First-principles data

Compound & Space group & Case & Method & Result \\
\hline
In₂SnO₂ & P3̄, No. 147 & - & r2SCAN+rVV10 & volume 17.5 Å³ per atom \\
Ga₄O₅ & C2/c, No. 15 & - & DFT (r2SCAN) & net magnetic moment 0.00 μB per atom \\
MnTiO₃ (manganese metatitanate) & R3c, No. 161 & (112̄6) face & r2SCAN+U & surface energy 1.35 J/m² \\
HfTi₂O₆ & C2/m, No. 12 & - & DFT (r2SCAN) & density 5.96 g/cm³; energy above competing phases 64 meV/atom; cohesive energy 7.07 eV/atom \\